DFT results

PBE+D3 predicts that Na3ClI2 (P-3m1) ((0001) biaxial strain, ε = -1.5%) has an energy difference ΔE with respect to the unstrained lattice of 1.718 meV atom⁻¹ and a mean in-plane normal stress in the tension-positive convention of -0.566 GPa.
PET-MAD-S 1.6 (machine-learned potential) predicts that ordered Ga0.875Al0.125Sb (Pmm2) ((001) biaxial strain, ε = -0.8%) has an energy difference ΔE with respect to the unstrained lattice of 0.863 meV atom⁻¹ and a mean in-plane normal stress in the tension-positive convention of -0.605 GPa.
DFT-LDA predicts that SnOS (P2_13) (uniaxial strain ε = +2% along [110]) has an energy difference ΔE with respect to the unstrained lattice of 0.915 meV atom⁻¹ and a σ (uniaxial, tension positive) of 0.952 GPa.
MACE-MPA-0 (machine-learned potential) gives the barium silver arsenide BaAgAs (P6_3/mmc) ((10-10) biaxial strain, ε = +3%) an energy difference ΔE with respect to the unstrained lattice of 12.25 meV atom⁻¹ and a mean in-plane normal stress in the tension-positive convention of 2.186 GPa.
PET-OMAD-S (machine-learned potential) predicts that phenacite-type Ge3N4 (uniaxial strain ε = +0.75% along [1-100]) has an energy difference ΔE with respect to the unstrained lattice of 0.429 meV atom⁻¹ and a σ (uniaxial, tension positive) of 1.536 GPa.
PET-OMAD-S (machine-learned potential) predicts that the hafnium zirconium titanium nitride HfZrTiN3 (P-6m2) ((0001) biaxial strain, ε = +1%) has an energy difference ΔE with respect to the unstrained lattice of 3.644 meV atom⁻¹ and a mean in-plane normal stress in the tension-positive convention of 5.338 GPa.
SevenNet-l3i5 (machine-learned potential) predicts that Ba2PCl (R-3m) ((10-10) biaxial strain, ε = +1.5%) has an energy difference ΔE with respect to the unstrained lattice of 2.770 meV atom⁻¹ and a mean in-plane normal stress in the tension-positive convention of 0.761 GPa.
GFN1-xTB (tight binding) predicts that ordered Zr0.125Ti0.875N (P2/m) (uniaxial strain ε = +3.6% along [001]) has an energy difference ΔE with respect to the unstrained lattice of 11.16 meV atom⁻¹ and a σ (uniaxial, tension positive) of 9.820 GPa.
DFT-LDA gives GeSi2O6 (C2) (+1% uniaxial strain along [100]) (remark: doubtful: it includes the strain energy of another functional's geometry) an energy difference ΔE with respect to the unstrained lattice of 1.881 meV atom⁻¹.
EAM (force field) predicts that Ag2CuAl9 intermetallic (P4/mmm) ((001) biaxial strain, ε = +2.4%) has an energy difference ΔE with respect to the unstrained lattice of 5.672 meV atom⁻¹ and a mean in-plane normal stress in the tension-positive convention of 2.124 GPa.
EAM (force field) predicts that Co5Pd2 (C2/m) (+1.5% biaxial strain in the (100) plane) has an energy difference ΔE with respect to the unstrained lattice of 4.496 meV atom⁻¹ and a mean in-plane normal stress in the tension-positive convention of 3.843 GPa.
PET-OMAD-S (machine-learned potential) predicts that the indium gallium aluminum arsenide In4GaAlAs6 (P3m1) ((0001) biaxial strain, ε = +2.4%) has an energy difference ΔE with respect to the unstrained lattice of 10.55 meV atom⁻¹ and a mean in-plane normal stress in the tension-positive convention of 2.571 GPa.
PET-OMat-S (machine-learned potential) predicts that the titanium nickel silicide TiNiSi2 (P4/mmm) ((001) biaxial strain, ε = -1%) has an energy difference ΔE with respect to the unstrained lattice of 1.814 meV atom⁻¹ and a mean in-plane normal stress in the tension-positive convention of -2.310 GPa.
DFT (PBEsol) gives Cu2ZnSnS3Se (P1) (uniaxial strain ε = +2.4% along [010]) an energy difference ΔE with respect to the unstrained lattice of 1.780 meV atom⁻¹ and a σ (uniaxial, tension positive) of 1.234 GPa.
DFT (PBE) gives the lithium zinc tin sulfide Li2ZnSnS4 (I-42m) (uniaxial strain ε = +0.75% along [100]) an energy difference ΔE with respect to the unstrained lattice of 0.122 meV atom⁻¹ and a σ (uniaxial, tension positive) of 0.248 GPa.
r2SCAN meta-GGA gives the sodium bismuth titanium oxide NaBiTi2O6 (R3) (uniaxial strain ε = +1.6% along [0001]) an energy difference ΔE with respect to the unstrained lattice of 1.517 meV atom⁻¹ and a σ (uniaxial, tension positive) of 2.564 GPa.
PET-MAD-S 1.6 (machine-learned potential) gives an isolated sheet of molybdenum telluride MoTe2 (ΔL/L0 = +2% along the in-plane direction orthogonal to a shortest lattice vector, other dimensions clamped) an energy difference ΔE with respect to the unstrained lattice of 3.574 meV atom⁻¹ and a σ2D (uniaxial, tensile positive) of 1.628 N/m.
DFT (PBEsol) predicts that ordered Sn0.5GeSi1.5N4 (C2/m) (uniaxial strain ε = +3.6% along [100]) has an energy difference ΔE with respect to the unstrained lattice of 16.65 meV atom⁻¹ and a σ (uniaxial, tension positive) of 14.98 GPa.
PET-OMat-S (machine-learned potential) predicts that t-ZrO2 (uniaxial strain ε = +1.5% along [001]) has an energy difference ΔE with respect to the unstrained lattice of 1.897 meV atom⁻¹ and a σ (uniaxial, tension positive) of 3.397 GPa.
PET-OMAD-S (machine-learned potential) gives MoSiC2 (P-4m2) (+3% biaxial (001) strain at constant perpendicular cell length) an energy difference ΔE with respect to the unstrained lattice of 25.57 meV atom⁻¹ and a mean in-plane normal stress in the tension-positive convention of 11.20 GPa.
optB86b-vdW gives the yttrium scandium indium nitride YScIn2N4 (Pmm2) (uniaxial strain ε = +0.8% along [100]) an energy difference ΔE with respect to the unstrained lattice of 0.718 meV atom⁻¹ and a σ (uniaxial, tension positive) of 2.389 GPa.
PET-MAD-S 1.6 (machine-learned potential) predicts that ordered CdS0.75Te0.25 (P3m1) ((0001) biaxial strain, ε = -1.2%) has an energy difference ΔE with respect to the unstrained lattice of 2.088 meV atom⁻¹ and a mean in-plane normal stress in the tension-positive convention of -1.026 GPa.
GFN1-xTB (tight binding) predicts that ordered In0.5Ga0.5P0.5As0.5 (R3m) ((0001) biaxial strain, ε = +1.2%) has an energy difference ΔE with respect to the unstrained lattice of 2.454 meV atom⁻¹ and a mean in-plane normal stress in the tension-positive convention of 1.320 GPa.
CHGNet 0.3.0 (machine-learned potential) gives ordered Cs0.25K0.75Cl (Pm-3m) ((001) biaxial strain, ε = +0.8%) an energy difference ΔE with respect to the unstrained lattice of 0.539 meV atom⁻¹ and a mean in-plane normal stress in the tension-positive convention of 0.290 GPa.
PBEsol+D3(BJ) gives SbSeI (Pnma) (uniaxial strain ε = +0.5% along [100]) (remark: doubtful: it includes the strain energy of another functional's geometry) an energy difference ΔE with respect to the unstrained lattice of 1.028 meV atom⁻¹.
r2SCAN meta-GGA predicts that the silver copper sulfide AgCuS (Cmcm) (uniaxial strain ε = -1.2% along [100]) has an energy difference ΔE with respect to the unstrained lattice of 0.485 meV atom⁻¹ and a σ (uniaxial, tension positive) of -0.776 GPa.
SevenNet-0 (machine-learned potential) predicts that V7WCN5 (Amm2) (under +3.6% shear between [100] and [010]) has an energy difference ΔE with respect to the unstrained lattice of 4.725 meV atom⁻¹ and a shearing stress of 4.249 GPa.
SevenNet-0 (machine-learned potential) predicts that As3N5 (Imm2) ((100) biaxial strain, ε = +2.4%) has an energy difference ΔE with respect to the unstrained lattice of 5.807 meV atom⁻¹ and a mean in-plane normal stress in the tension-positive convention of 3.196 GPa.
PET-OMAD-S (machine-learned potential) gives face-centered cubic Pd ((110) biaxial strain, ε = -1%) an energy difference ΔE with respect to the unstrained lattice of 2.127 meV atom⁻¹ and a mean in-plane normal stress in the tension-positive convention of -2.338 GPa.
DFT (PBEsol) gives a sheet of P (-0.8% uniaxial strain along a shortest lattice vector) an energy difference ΔE with respect to the unstrained lattice of 0.627 meV atom⁻¹ and a σ2D (uniaxial, tensile positive) of -0.702 N/m.
MACE-MPA-0 (machine-learned potential) predicts that alpha-quartz SiO2 (P3_221) (uniaxial strain ε = -2% along [0001]) has an energy difference ΔE with respect to the unstrained lattice of 1.504 meV atom⁻¹ and a σ (uniaxial, tension positive) of -1.779 GPa.
PET-OMAD-S+D3(BJ) (machine-learned potential) predicts that the strontium bismuth tantalum oxide Sr2BiTaO6 (R-3) ((0001) biaxial strain, ε = +3%) has an energy difference ΔE with respect to the unstrained lattice of 22.95 meV atom⁻¹ and a mean in-plane normal stress in the tension-positive convention of 8.264 GPa.